DFT results

* Ca8Cu2Ga (Cm): r²SCAN Ca 3d PDOS at E_F (states/eV/Ca atom) 0.47, Cu 3d PDOS at E_F (states/eV/Cu atom) 0.034, Ga 4s PDOS at E_F (states/eV/Ga atom) 0.016, Ga 4p PDOS at E_F (states/eV/Ga atom) 0.70
* CaCuN (P4/mmm, #123): r²SCAN Ca 3d PDOS at E_F (states/eV/Ca atom) 0.10, Cu 3d PDOS at E_F (states/eV/Cu atom) 0.11, N 2p PDOS at E_F (states/eV/N atom) 0.16
* Ba2Cu4Sb3As (P-4m2): r²SCAN Ba 5d PDOS at E_F (states/eV/Ba atom) 0.19, Cu 3d PDOS at E_F (states/eV/Cu atom) 0.17, Sb 5s PDOS at E_F (states/eV/Sb atom) 0.023, Sb 5p PDOS at E_F (states/eV/Sb atom) 0.53, As 4s PDOS at E_F (states/eV/As atom) 0.045, As 4p PDOS at E_F (states/eV/As atom) 0.47
* La8Sb4AsSe3 (R-3m, #166): r2SCAN+rVV10 Se 4p PDOS at E_F (states/eV/Se atom) 0.052
* Mg2ZrAu3 (P4/mmm): r²SCAN Zr 4d PDOS at E_F (states/eV/Zr atom) 1.09, Au 5d PDOS at E_F (states/eV/Au atom) 0.078
* Ni14CuSi (Amm2, #38): r²SCAN Ni 3d PDOS at E_F (states/eV/Ni atom) 1.06, Cu 3d PDOS at E_F (states/eV/Cu atom) 0.17, Si 3p PDOS at E_F (states/eV/Si atom) 0.22
* Sc3Mg2Zr2 (Cmmm, #65): r²SCAN Sc 3d PDOS at E_F (states/eV/Sc atom) 0.92, Zr 4d PDOS at E_F (states/eV/Zr atom) 0.65
* LaIr2SnSb (P4/nmm, #129): r²SCAN La 5d PDOS at E_F (states/eV/La atom) 0.59, La 4f PDOS at E_F (states/eV/La atom) 0.085, Ir 5d PDOS at E_F (states/eV/Ir atom) 0.51, Sn 5s PDOS at E_F (states/eV/Sn atom) 0.026, Sn 5p PDOS at E_F (states/eV/Sn atom) 0.25, Sb 5s PDOS at E_F (states/eV/Sb atom) 0.028
* GdCoC2 (Amm2, #38): r²SCAN Gd 5d PDOS at E_F (states/eV/Gd atom) 0.23, Gd 4f PDOS at E_F (states/eV/Gd atom) 0.023, Co 3d PDOS at E_F (states/eV/Co atom) 0.72, C 2p PDOS at E_F (states/eV/C atom) 0.12
* Sr2AuIn7 (P-4m2): r²SCAN Sr 4d PDOS at E_F (states/eV/Sr atom) 0.21, Au 5d PDOS at E_F (states/eV/Au atom) 0.076, In 5s PDOS at E_F (states/eV/In atom) 0.043, In 5p PDOS at E_F (states/eV/In atom) 0.22
* Ca2Au9Zn3 (C222): r²SCAN Ca 3d PDOS at E_F (states/eV/Ca atom) 0.33, Au 5d PDOS at E_F (states/eV/Au atom) 0.054, Zn 3d PDOS at E_F (states/eV/Zn atom) 0.006
* Zr4SnS8 (R-3m, #166): r²SCAN Zr 4d PDOS at E_F (states/eV/Zr atom) 0.97, Sn 5s PDOS at E_F (states/eV/Sn atom) 0.037, Sn 5p PDOS at E_F (states/eV/Sn atom) 0.075, S 3p PDOS at E_F (states/eV/S atom) 0.11